Simulation summary

r2SCAN+D4 run on cubic perovskite LaAlO3, under biaxial strain of +1.6% in the (001) plane (remark: doubtful) finished: hole mass (harmonic mean over directions) = 0.919 m_e
DFT (LDA) run on hexagonal La2 S1 Se2 in P-6m2 finished: hole mass (harmonic mean over directions) = 0.410 m_e, shear modulus (Hill average) = 10.08 GPa, Young's modulus (Hill average) = 28.51 GPa, elastic constant C11 = 79.58 GPa, elastic constant C12 = 73.80 GPa
DFT (r2SCAN) run on rhombohedral Al1 In1 N5 Sc3 in R3m, under biaxial strain of +2% in the (0001) plane finished: hole mass (harmonic mean over directions) = 0.619 m_e, energy relative to the unstrained cell = 13.19 meV/atom, mean in-plane stress, positive in tension = 9.424 GPa
DFT (r2SCAN) run on elpasolite (K2NaAlF6), under biaxial strain of -2% in the (111) plane (remark: doubtful) finished: hole mass (harmonic mean over directions) = 3.502 m_e
DFT-PBE run on tetragonal Mo1 O8 Pb2 W1 in I-4, +3% biaxial strain in (100), no Poisson relaxation (remark: doubtful) finished: hole mass (harmonic mean over directions) = 1.706 m_e
rSCAN run on K2SeBr6 in Fm-3m, -0.5% uniaxial strain along [110] (remark: doubtful) finished: hole mass (harmonic mean over directions) = 1.064 m_e
optB88-vdW run on trigonal Hf1 S4 Ti1 in P-3m1, [0001] axis strained by +2.4%, remaining dimensions unchanged finished: hole mass (harmonic mean over directions) = 0.233 m_e, energy relative to the unstrained cell = 1.549 meV/atom, uniaxial stress, positive in tension = 0.923 GPa
DFT-PBEsol run on cubic O7 W1 Zn4 in F-43m finished: hole mass (harmonic mean over directions) = 1.946 m_e, shear modulus (Hill average) = 36.85 GPa, Young's modulus (Hill average) = 102.8 GPa, elastic constant C11 = 188.9 GPa, elastic constant C12 = 148.6 GPa
DFT-PBE run on rhombohedral Bi1 Na1 O2 in R-3m finished: hole mass (harmonic mean over directions) = 2.700 m_e
SCAN run on orthorhombic Cr1 Nb1 O4 in Cmcm, in the CrVO4 lattice finished: hole mass (harmonic mean over directions) = 2.483 m_e, largest spin moment on one atom = 2.797 μB
DFT-PBEsol run on HInO2 in Pmn21, +3% uniaxial strain along [001] (remark: doubtful) finished: hole mass (harmonic mean over directions) = 1.641 m_e
DFT-PBEsol run on tetragonal Ca4 O1 P1 Sb1 in I4mm, under biaxial strain of -0.8% in the (001) plane finished: hole mass (harmonic mean over directions) = 0.332 m_e, energy relative to the unstrained cell = 1.261 meV/atom, mean in-plane stress, positive in tension = -1.099 GPa
DFT (LDA) run on vacancy-ordered double perovskite Rb2TeCl6 finished: hole mass (harmonic mean over directions) = 1.421 m_e
DFT-PBE run on rhombohedral Al2 In1 O6 Sc1 in R3 (remark: doubtful) finished: hole mass (harmonic mean over directions) = 4.376 m_e
DFT (LDA) run on trigonal Se in P3121, +2% [11-20] uniaxial strain finished: hole mass (harmonic mean over directions) = 0.175 m_e, energy relative to the unstrained cell = 0.764 meV/atom, uniaxial stress, positive in tension = 0.552 GPa; vs observed: unstrained Se (trigonal, P3121): hole mass = 1.4 m_e (density-of-states)
DFT-PBEsol run on PbSnTi2O6 in P4/mmm finished: hole mass (harmonic mean over directions) = 0.391 m_e